Within r²SCAN, CaSO₃ (Ama2) is found to have a magnitude of CQ(S) of 34.6 MHz and a frequency of the uppermost S NQR line of 17.3 MHz.

Within r2SCAN+rVV10, Cs₂Cu₂NbTe₄ (C222) is found to have a magnitude of CQ(Nb) of 47.9 MHz, a frequency of the uppermost Nb NQR line of 7.94 MHz, a Vzz(Te) of 17.5 ×10²¹ V/m² and a η of the EFG at Te of 0.80.

Within r²SCAN, HfIn (P4/mmm) is found to have a magnitude of CQ(In) of 262 MHz and a frequency of the uppermost In NQR line of 43.6 MHz.

RbBrF₂ (P6₃/mmc) was studied in r²SCAN, where its magnitude of CQ(Br) equals 1104 MHz, its frequency of the uppermost Br NQR line equals 552 MHz, its Vzz(F) equals 19.7 ×10²¹ V/m² and its η of the EFG at F equals 0.00.

Li₁₆Nb₂ON₈ (R3̄) was studied in r²SCAN, where its magnitude of CQ(O) equals 0.515 MHz and its frequency of the uppermost O NQR line equals 0.155 MHz.

Within r²SCAN, HfTiAl (P6₃/mmc) is found to have a magnitude of CQ(Ti) of 24.9 MHz, a frequency of the uppermost Ti NQR line of 5.34 MHz, a Vzz(Al) of 1.21 ×10²¹ V/m², a η of the EFG at Al of 0.00, a magnitude of CQ(Al) of 4.29 MHz and a frequency of the uppermost Al NQR line of 1.29 MHz.

Within r²SCAN, Zr₃Pd₂ZnAl₃ (P6̄2m) is found to have a magnitude of CQ(Pd) of 129 MHz, a frequency of the uppermost Pd NQR line of 38.8 MHz, a Vzz(Zn) of 4.87 ×10²¹ V/m², a η of the EFG at Zn of 0.00, a magnitude of CQ(Zn) of 14.4 MHz and a frequency of the uppermost Zn NQR line of 4.31 MHz.

Within r2SCAN+rVV10, Tm₂GeI₂ (R3̄m) is found to have a magnitude of CQ(I) of 14.2 MHz and a frequency of the uppermost I NQR line of 4.27 MHz.